First-principles data

| Crystal | Method | Ga-H distance (new bond in the first product) [Å] | Ga-H Mayer bond order (new bond in the first product) | Hirshfeld charge on the Ga in the first product [e] | Ge-C distance (new bond in the second product) [Å] | Ge-C Mayer bond order (new bond in the second product) | Hirshfeld charge on the Ge in the second product [e] |
|---|---|---|---|---|---|---|---|
| ligand-exchange pathway from Ga(C2H5)3 + GeH4 to GaH(C2H5)2 + GeH3CH2CH3 in the gas phase | ωB97X-D3(BJ) | 1.58 | 0.95 | 0.46 | 1.95 | 1.02 | 0.27 |